Simulation summary

Compound  Symmetry  Case  Method  Remark  Direct MPE hole capture cross section at 300 K (initial charge -2) [cm²]
monoclinic HfO₂  P2₁/c, no. 14  Ni_Hf, total spin moment of 1 μB in the -1 charge state and 2 μB in the -2 charge state  DD-r2SCAN + one-dimensional multiphonon theory with HSE06 coupling  the spin is unsure; the host also self-traps holes; from an extrapolated curve; near or past the s-wave limit, so it only shows fast capture; depends on where the coupling is taken; such values missed their lab check badly, and real capture can be far faster  7e-15